At the LAK on r²SCAN geometries level, an O atom (bonded to 2 In and 1 Ga; 3.78 Å from the defect) at an O vacancy holding one H (charge +1; as H on metal; the missing O was bonded to 2 In and 1 Ga; nearest metals Ga at 1.9 Å, In at 2.1 Å, In at 2.5 Å, Ga at 3.5 Å and In at 3.5 Å) in amorphous InGaZnO4 (cooled at 270 K/ps) (remark: such values missed their lab check; a learned potential made the glass; the sign means little, as η is near 1) shows a NQCC C_Q for ¹⁷O of -4.18 MHz.